DFT results

## first intermediate in the aqueous cleavage of the Si-N bond of Si(NHSiH3)2F-NHSiH3 (a cluster model of silicon nitride) by water (helped by F⁻), 3 further explicit waters, etchant at 1 mol/L, associative path; at this point: adduct
B3LYP-D4/C-PCM results
Si-N bond distance (bond to the leaving group): 1.758 angstrom
new Si–O bond length: 1.839 angstrom
new bond–leaving group bond angle: 90 degrees

## TiN(100) (clean surface), thiophene adsorbed, A = 1.16 nm², P = 10 Pa
transition-state theory on r2SCAN+rVV10 results
remark: not checked against measurements
log10 of the fractional coverage of physisorbed or chemisorbed intact molecules in equilibrium with the gas at 250 °C, not counting reactions: -1.8

## originally adsorbate-free β-Si₃N₄(101̄0) following uptake of 9.1 Cl atoms nm⁻², reaction Cl(g) → Cl(surface), 1.32 nm² surface cell
RPBE//r2SCAN+rVV10 results
remark: not checked against measurements; a rebuilt layer, which a real surface needn't reach
mean energy change of the reaction on going from zero to this coverage: -2.44 eV

## dissociation of adsorbed MoO₂F₂ into adsorbed MoOF₂ and O on Mo(321)
optB88-vdW//rev-vdW-DF2 results
remark: the same calculation in rev-vdW-DF2 missed its lab check; it probably has a faster way to split
activation barrier relative to the adsorbed reactant: 0.37 eV
E_TS relative to the gas-phase reactant: -4.79 eV

## aqueous-phase oxidation of SiH(OH)₂-SiH₃ (a model cluster for silicon) by HO₂⁻ at the Si-Si bond, microsolvated by 3 additional H2O, c(etchant) = 1 mol/L, oxidation in multiple steps
DLPNO-CCSD(T)/CBS//B3LYP-D4 plus ωB97M-V/SMD solvation results
remark: this method missed its lab check
Gibbs energy of activation at 25 °C taken as the largest increase from the reactants or any preceding minimum: 31.1 kJ mol⁻¹
decadic logarithm of the Eyring–Polanyi rate per bond in s⁻¹ at 25 °C with etchant at 1 mol dm⁻³: 7.3

## the reaction Mo(HN(CH3)2)(N(CH3)2)2(NH)* → Mo(N(CH3)2)2(NH)* + HN(CH3)2* on Mo/N-terminated β-Mo2N(001)
rev-vdW-DF2 results
remark: this method missed its lab check; the barrier may be too low, as DFT didn't follow the whole path
activation barrier relative to the adsorbed reactant: 0.87 eV

## Ni₅Al₃ (Cmmm), Ni-rich by 0.2 at.%, lattice parameter a smaller than b
r2SCAN + dilute-defect thermodynamics results
remark: this method missed its lab check on diffusion in compounds; a lower path may exist
total effective activation energy Q_b for diffusion parallel to the b axis by the Al antisite/vacancy defect pair at 300 °C, sum of formation and migration terms: 4.39 eV
Q_eff for b-axis diffusion via divacancies at 300 °C, E_f + E_m: 3.78 eV
E_a^eff (Al_i, b axis, 300 °C), formation + migration: 5.86 eV

## amorphous phase of In-Ga-Zn-O with 1:3:2 cation stoichiometry, O atom (bonded to 2 In and 1 Ga; 2.66 Å from the defect) at an O vacancy holding two H (charge 0; as two H on metals; the missing O was bonded to 2 In, 1 Ga and 1 Zn; nearest metals In at 1.6 Å, Ga at 1.8 Å, Zn at 2.7 Å, In at 3.3 Å and Ga at 3.8 Å)
HSE06 on r2SCAN geometries results
remark: such values missed their lab check; a learned potential made the glass; the structure isn't a minimum in HSE06; includes a lasting rearrangement of the glass
NQCC C_Q for ¹⁷O: 5.28 MHz

## N₂H₄ on the 2×1 reconstructed Si(100) surface terminated by one Cl per dimer atom, molecular adsorbate, areal density 0.85 nm⁻²
r2SCAN+rVV10 results
remark: not checked against measurements
binding energy to the surface (negative if bound): -0.40 eV

## (Be, Hf)-codoped AlN in the rocksalt structure (4.17% and 4.17% of cation sites, respectively), fully relaxed Al₄₄Be₂Hf₂N₄₈ supercell, one special quasi-random structure
r2SCAN+rVV10 results
CN_eff(Al): 5.9
mean interatomic distance from Al to its bonded neighbors: 2.023 angstrom
CN_eff(Hf): 5.9
mean interatomic distance from Hf to its bonded neighbors: 2.115 angstrom
CN_eff(Be): 3.1
mean interatomic distance from Be to its bonded neighbors: 1.770 angstrom

## amorphous Si4O5N2, one H2O molecule, at one cell's lowest site, centred 2.82 Å from the nearest atom of the undisturbed glass, closest contact H to O 2.04 Å
r2SCAN on r2SCAN+rVV10 geometries results
remark: not checked against measurements; a learned potential made the glass; for the intact gas, which may also react with the glass
energy of solution from the gas phase (negative if energetically favourable): -0.39 eV

## layer of atomic O on the Al/Rh-terminated RhAl(110) surface, O areal density 5.3 atoms nm⁻²
rev-vdW-DF2 results
remark: this method missed its lab check on pure metals
mean adsorption energy per O atom (O taken from gaseous H2O minus H2, negative if exothermic): -0.75 eV

## pyrite-type NiAs₂ (Pa3̄), crystal structure from r2SCAN
LAK + Boltzmann transport with a constant mean free path results
remark: not checked against measurements
transverse ordinary magnetoresistance Δρ/ρ_0 (three-axis mean, B × mean free path = 100 T·nm): 2.9 %
transverse ordinary magnetoresistance Δρ/ρ_0 (three-axis mean, B × mean free path = 1000 T·nm): 150 %
relative resistivity change from orbital motion in a longitudinal magnetic field, averaged over three axes at Bℓ = 100 T nm: 0.36 %
relative resistivity change from orbital motion in a longitudinal magnetic field, averaged over three axes at Bℓ = 1000 T nm: 4.2 %

## the gas-phase reaction CH3CH2SH + Si(OCH3)(OSiH3)3 → Si(OH)(OSiH3)3 + CH3CH2SCH3, second reactant: a molecular model of a methoxy group; surface modeled: silica
PW6B95-D3(BJ)//ωB97X-D3(BJ) results
remark: not checked against measurements
singlet TS enthalpy relative to isolated reactants (T = 298 K): 266.7 kJ mol⁻¹

## a single W adatom on bare AlN(10-10)
transition-state theory on rev-vdW-DF2 with r2SCAN+rVV10's prefactor results
remark: the same calculation in r2SCAN+rVV10 missed its lab check on barriers; assumes that the spin changes freely along the path
site-to-site jump frequency per path along the easiest direction at 25 °C: 2300 s⁻¹
site-to-site jump frequency per path along the easiest direction at 100 °C: 160000 s⁻¹
site-to-site jump frequency per path along the easiest direction at 250 °C: 2e+07 s⁻¹
site-to-site jump frequency per path along the easiest direction at 400 °C: 2.9e+08 s⁻¹

## InGaZnO4 (P2/m), W on In's site next to a vacancy of Zn, with its cations ordered, in its lowest form at each charge
HSEsol results
remark: the supercell may bias an open shell's anisotropy; not checked against measurements
rate of change of formation energy with (001) in-plane biaxial tensile strain at charge 0: -4 meV/%
dE_f/dε (uniaxial stress ∥ [100], tensile ε > 0, q = 0): -33 meV/%

## polar orthorhombic (Pca21) HfO₂ with Ce on 6.25% of the cation sites, ε_biax = +3%, (111) film, one Hf₃₀Ce₂O₆₄ SQS, monodomain, axes: 1 long, 3 along P (P = 0 in fluorite)
r2SCAN+rVV10 results
remark: not checked against measurements; functionals disagree widely
piezoelectric coefficient e33: -1.89 C m⁻²

## densified SiO₂ glass, one H2 molecule, lowest-energy interstitial site of one cell, centre 3 Å from the nearest pristine host atom, shortest contact with the host H···O 2.84 Å, static configuration
r2SCAN+rVV10 results
remark: the glass is a bond-switching model
net charge of the molecule from Bader analysis: 0.01 e
bond length r of the molecule: 0.746 angstrom
Δr_max of the host atoms: 0.02 angstrom
glass strain energy: 0.00 eV

## gas-phase dissociative electron attachment e⁻ + Hf(OMe)4(PH3) → Hf(OMe)3(PH3) + OCH3⁻
B2GP-PLYP-D3(BJ)//ωB97X-D3(BJ) results
remark: not checked against measurements
thermodynamic threshold energy at 0 K: 3.60 eV

## one Al adatom on free-standing monolayer h-BN with a four-atom hole (one N and its three neighbours) whose 6 rim atoms are replaced by O, relaxed adsorption geometry
r2SCAN+rVV10 results
electrons lost by Al according to Bader charge analysis: 0.18 e
Hirshfeld magnetic moment of Al: 0.70 μB
total magnetic moment: 1 μB
d_min(Al–O): 2.44 angstrom

## bare copper(111), methoxo(methyl)bis(methylcyclopentadienyl)hafnium adsorbed on a full inhibitor layer of acetic acid (bound by AcOH → C2H3O2* + ½ H2; 6.7 per nm²), less one molecule per cell,, 1.48 nm² supercell
r2SCAN+rVV10 results
remark: the inhibitors move aside, over an unknown barrier
minimum interatomic distance between H of the adsorbed molecule and O of the inhibitor layer: 2.41 angstrom
vertical position of the precursor's Hf atom relative to the topmost non-hydrogen atom of the unperturbed layer, positive above: 3.6 angstrom
sum of the Bader net atomic charges over the adsorbed molecule: 0.01 e

## dissociation of adsorbed CH₃C(CH₂)C(CH₂)(CH₃)O into adsorbed CH₃C(CH₂)(O)C(CH₂)CH₂ and H on Ru(101̄1)
r2SCAN+rVV10//rev-vdW-DF2 results
remark: the same calculation in rev-vdW-DF2 missed its lab check
activation barrier relative to the adsorbed reactant: 0.38 eV

## gas-phase dissociation Si(NEt2)(OMe)2 → Si(NEt2)(OMe) + OCH3
r2SCAN-D4//ωB97X-D3(BJ) results
remark: not checked against measurements
bond dissociation energy at 0 K: 2.81 eV

## reaction CH₃N(CH₂)CHC(CH₂)O* → CH₃NCHC(CH₂)O* + CH₂* on Ni-terminated δ-Ni₂Si(100) (axes b < a < c)
optB88-vdW//rev-vdW-DF2 results
remark: the same calculation in rev-vdW-DF2 missed its lab check
activation barrier relative to the adsorbed reactant: 1.13 eV

## alpha-Al2O3 (R-3c), Sb on Al's site, net spin 1 μB at charge -1 and 0 μB at charge -2
DFT-r2SCAN results
remark: such barriers missed their lab check, and real ones can be far lower
classical activation energy for electron capture at charge -1, from the CC diagram: 0.07 eV
nonradiative electron capture barrier in the Marcus approximation, charge state -1 before capture: 0.06 eV

## Sn adatom on free-standing 1H-WS₂ monolayer with a W monovacancy
HSE06+rVV10 on r2SCAN+rVV10 geometries results
remark: not checked against measurements; leaving the opening costs more
penetration barrier through the sheet from the most stable site: 2.39 eV

## a parallel bilayer of MoSe2 in AbA BcB stacking, at -2% biaxial strain, sites lettered from the bottom, anions in capitals
DFT (LDA) results
remark: not checked against measurements
van der Waals gap (distance between facing atomic planes): 3.088 angstrom
electrostatic potential of the top vacuum region relative to the bottom one: -59.0 mV
in-plane rigid-layer mode frequency: 19.2 1/cm
layer-breathing mode (LBM) frequency for rigid layers: 29.2 1/cm
splitting between the two highest valence bands at K: 65 meV
change in average atomic-site electrostatic potential from the bottom layer to the top layer: -54.6 mV

## substitutional Pt on one Si site 4.4 Å below the Si-terminated C54-TiSi₂(111) surface, shortest axis a, longest axis c
BEEF-vdW on rescaled rev-vdW-DF2 geometries results
remark: the same calculation in rev-vdW-DF2 missed its lab check on pure metals; the clean surface is partly reconstructed
ΔE_sub (Pt from Pt(s), Si to Si(s)): 0.42 eV

## hydroxylated monoclinic HfO2(-111), with 2.3 terminal OH and 2.3 bridging OH per nm², surface Hf atom (bonded to 6 O, and to C of the adsorbate; 1.6 Å below the adsorbate-free surface's top heavy atom) beside intact adsorbed pyrrole, coverage 0.76 per nm²
HSE06 ΔSCF on r2SCAN+rVV10 geometries results
remark: its lab check passed, but had no case like this; less sure for a transition metal in a compound
Hf 4f7/2 CLS relative to the substrate component: 0.20 eV

## one Cs atom on unsupported perfect graphene, relaxed adsorption geometry
r2SCAN+rVV10 results
remark: the spin state depends on the k-mesh
Hirshfeld magnetic moment of Cs: 0.00 μB
total magnetic moment: 0 μB

## Nb replacing one Si atom in the outermost atomic layer of the Si-terminated (112) surface of tetragonal MoSi₂
rev-vdW-DF2 results
remark: this method missed its lab check on pure metals
ΔE_sub (Nb from Nb(s), Si to Si(s)): 1.19 eV
segregation energy E_seg with respect to the same type of site at a depth of 4.4 Å (negative if this site is favoured): -0.36 eV

## CoSi₂ (Fm3̄m), oxygen atoms inserted at random interstitial positions, N_defects/N_sites = 5.8/100
DFT-PBEsol results
remark: not fully relaxed
RMS atomic displacement from lattice sites: 0.16 angstrom
largest principal strain against the perfect crystal at equal volume (in any cell, uncertain by up to 2 points): 0.6 %
mean coordination number (CN) of an interstitial with Si atoms: 2
mean coordination number (CN) of an interstitial with Co atoms: 1.9